DFT results

1. NbPd3Ge2 in P63/mmc: PBEsol volume 15.2 Å³/atom
2. ZrSe2 in P63mc: rVV10 volume 26.4 Å³/atom
3. Pd5 Sn1 in C2/m, monoclinic, fixed Au$_5$Sn cell: PBEsol density of states within about 0.2 eV of the Fermi level 0.767 states/eV per atom
4. Ag1 Ni2 Sc4 Zn1 in R-3m, rhombohedral: LDA (remark: doubtful: it includes the strain energy of another functional's geometry) formation energy -0.36 eV/atom
5. Sc6AlSn in P4/mmm, +3% shear strain between [001] and [100]: HSE06 computed band gap 0.00 eV
6. As4 Si1 Sn1 Zn2 in I-4, tetragonal: PET-OMAD-S (machine-learned potential) volume 23.2 Å³/atom
7. Co2 Ni1 Si2 in P3m1, trigonal: PBEsol density of states within about 0.2 eV of the Fermi level 0.804 states/eV per atom, spin polarisation near the Fermi level -39.90 %, largest spin moment on one atom 1.536 μB
8. Ga1 In1 Se3 Te1 Zn1 in P1, triclinic, uniaxial strain ε = +1.2% along [100]: HSE06 electron effective mass 0.16 m_e
9. Ca2Ge4Se3S3 in P2/m: r2SCAN volume 22.6 Å³/atom
10. KInF3 in R3: PET-MAD-S 1.6+D3(BJ) (machine-learned potential) (remark: without LO-TO splitting) highest zone-center phonon 469 cm-1
11. Sn3SeSTe in C2/c: r2SCAN mean distance from the Sn site to its 6 nearest neighbours 3.041 Å
12. 2H-NbS$_2$, initial structure trigonal prismatic 2H: rVV10 formation energy -1.16 eV/atom [observed: NbS2 (phase not stated): formation enthalpy -356 kJ/mol (298.15 K)]
13. Ca2 Ge1 Si1 Sr2 in P-4m2, tetragonal, pressure: 1.5 GPa: TM volume 31.9 Å³/atom
14. Ag1 Al4 Cu2 in R-3m, rhombohedral, pressure: 4 GPa: PET-OMAD-S (machine-learned potential) volume 14.2 Å³/atom
15. Ba3 Ni2 O12 Sb2 Sr1 in P-4m2, tetragonal, fixed Ba$_3$SrNi$_2$Bi$_2$O$_{12}$ cell: PBEsol density of states within about 0.4 eV of the Fermi level 0.513 states/eV per atom, spin polarisation near the Fermi level -2.10 %, largest spin moment on one atom 0.072 μB
16. Au1 Cs1 S2 in Cmcm, orthorhombic: DD-r²SCANH computed smallest direct gap 3.243 eV
17. IrSeF in P3m1: HSE06+D3 bulk modulus 48 GPa
18. C8H7NS2 in P21: HSE06+D3 computed smallest direct gap 2.413 eV
19. Au1 C6 F5 in Cmcm, orthorhombic: HSE06+D3(BJ) computed smallest direct gap 3.848 eV, median energy of the optical transitions 6.657 eV
20. Ag1 Mn2 Sb1 Te4 in I-42m, tetragonal, fixed AgCu$_2$SbTe$_4$ cell: r2SCAN density of states within about 0.2 eV of the Fermi level 0.247 states/eV per atom, spin polarisation near the Fermi level -8.54 %, largest spin moment on one atom 4.322 μB
21. Se4 Sn1 Zn3 in I-42m, tetragonal: r2SCAN density 5.030 g/cm³, mean distance to the nearest neighbour 2.520 Å, lattice constant a 5.974 Å, lattice constant c 11.67 Å, mean distance from the Zn site to its 4 nearest neighbours 2.482 Å
22. inverse Heusler Mn$_2$CoSi: WC magnetic moment 0.75 μB/atom
23. S6 Se2 Sn3 Ti1 in C2, monoclinic, ε$_{biax}$ = -1.6% in the (100) plane: r2SCAN longest distance from S to its first shell of neighbours 2.639 Å, strain normal to the (100) plane 1.489 %
24. Ge2 N2 O1 in Cmc2$_1$, orthorhombic, uniaxial strain ε = -1% along [010]: PBEsol static dielectric constant 7.6
25. HfPdNiAl in F-43m, on the lattice of HfPdAuAl: LDA magnetic moment 0.00 μB/atom
26. Bi5 La6 Sb1 in C2/m, monoclinic: MACE-MPA-0 (machine-learned potential) (remark: without LO-TO splitting) highest zone-center phonon 131 cm-1
27. Cu4 La3 Sn4 in I-43m, cubic: r2SCAN density of states within about 0.4 eV of the Fermi level 0.569 states/eV per atom
28. Pb1 Se8 Sr1 W2 in I-4, tetragonal: PET-MAD-S 1.6 (machine-learned potential) (remark: without LO-TO splitting) highest zone-center phonon 311 cm-1
29. Au1 Br1 S2 in C222$_1$, orthorhombic: LDA computed smallest direct gap 0.888 eV
30. Cu2 Lu1 Si1 in Cmcm, orthorhombic: PET-OMat-S (machine-learned potential) volume 15.6 Å³/atom
31. Ag1 Zn2 Zr1 in Fm-3m, cubic: PET-OMat-S (machine-learned potential) bulk modulus 102 GPa
32. Mn4 Ni5 in I4/mmm, tetragonal: PET-OMat-S (machine-learned potential) (remark: not the ground state) lowest optical phonon at the zone centre (negative if imaginary) 113.2 cm⁻¹